First-principles data

rhombohedral Mo2O3 in R-3c | r²SCAN+U | vibrational free energy (50 K) 67 meV/atom | vibrational free energy (100 K) 66 meV/atom | vibrational free energy (200 K) 58 meV/atom | vibrational free energy (298 K) 43 meV/atom | vibrational free energy (600 K) -39 meV/atom | vibrational free energy (1000 K) -203 meV/atom
LiNbO3-type PbZnO3 in R3c | r²SCAN | vibrational free energy (50 K) 55 meV/atom | vibrational free energy (100 K) 53 meV/atom | vibrational free energy (200 K) 41 meV/atom | vibrational free energy (298 K) 21 meV/atom | vibrational free energy (600 K) -78 meV/atom | vibrational free energy (1000 K) -267 meV/atom
orthorhombic Na3Fe2S4 in Pnma | r²SCAN | vibrational free energy (50 K) 35 meV/atom | vibrational free energy (100 K) 31 meV/atom | vibrational free energy (200 K) 14 meV/atom | vibrational free energy (298 K) -14 meV/atom | vibrational free energy (600 K) -142 meV/atom | vibrational free energy (1000 K) -370 meV/atom
hexagonal Nd2RhSi3 in P6/mmm | r²SCAN | vibrational free energy (50 K) 37 meV/atom | vibrational free energy (100 K) 34 meV/atom | vibrational free energy (200 K) 17 meV/atom | vibrational free energy (298 K) -10 meV/atom | vibrational free energy (600 K) -135 meV/atom | vibrational free energy (1000 K) -360 meV/atom